First-principles data

At the r2SCAN+rVV10 level, AgF12Sb2 (P-1, triclinic) shows a rms displacement along one axis at 298 K (Ag) of 0.122 Å, a rms displacement along one axis at 298 K (Sb) of 0.116 Å and a rms displacement along one axis at 298 K (F) of 0.154 Å.
At the r2SCAN+rVV10 level, La2(C3H2O6)3·6H2O (R32, rhombohedral) shows a rms displacement along one axis at 298 K (La) of 0.095 Å, a rms displacement along one axis at 298 K (H) of 0.189 Å, a rms displacement along one axis at 298 K (C) of 0.113 Å and a rms displacement along one axis at 298 K (O) of 0.157 Å.
According to DFT-r2SCAN, NaP (P212121, orthorhombic) has a rms displacement along one axis at 298 K (Na) of 0.167 Å and a rms displacement along one axis at 298 K (P) of 0.122 Å.